Calculations on glassy (Y2O3)0.86(Nb2O5)0.14 with r2SCAN (remark: a learned potential made the glass) yield a static relative permittivity of 19.3.
Calculations on glassy ZrO2–HfO2 (55 mol% ZrO2, 45 mol% HfO2) with r2SCAN (remark: a learned potential made the glass) yield a static relative permittivity of 20.6.
With r2SCAN, we obtain for glassy (Nb2O5)0.626(TiO2)0.374 (remark: a learned potential made the glass) a static relative permittivity of 25.4.
Calculations on glassy As20Te42Se18S20 (at.%) with r2SCAN (remark: a learned potential made the glass) yield a static relative permittivity of 19.2.